{"formula": "a shorted capacitor of polar (Pca21) Hf0.5Zr0.5O2 (001) between Si-ended CoSi2(001) electrodes", "case": "8 cation planes thick, ordered alloy, fluorite-type CoSi2 strained to fit the film, abrupt single-domain model, polarization counted from cubic fluorite, with 1/2 O added and 1/2 H added for each outermost cation at its top interface, polarized away from the top interface, at the interface that the polarization points toward", "xc": "r2SCAN+rVV10", "remark": "not checked against measurements; the electrode is strained by up to 5.1%; an electrode reconstructed", "areal density of O(film)–Si(electrode) contacts [per nm²]": 7.6, "shortest O(film)–Si(electrode) distance [Å]": 1.72, "avg. contact length, film O to electrode Si [Å]": 1.72, "areal density of Zr(film)–Si(electrode) contacts [per nm²]": 15.1, "shortest Zr(film)–Si(electrode) distance [Å]": 2.85, "avg. contact length, film Zr to electrode Si [Å]": 2.95}